{"formula": "β-Si₃N₄(0001) at surface densities of 6.0 Cl nm⁻² and 6.0 NH nm⁻²", "case": "etch step (*N)2(*NH)SiCl + HCl(g) → (*N)(*NH)SiCl2 + *NH (HCl breaking the Si-N back bond (to *N)), cell area 1.50 nm²", "xc": "rev-vdW-DF2//r²SCAN+rVV10", "remark": "r2SCAN+rVV10 missed its lab check on barriers; a higher saddle may lie on the way; the product is barely a minimum; the saddle covers only a later part of the step; the saddle covers only part of the step; the saddle may be that of another motion", "activation energy of the reverse reaction [eV]": 0.02}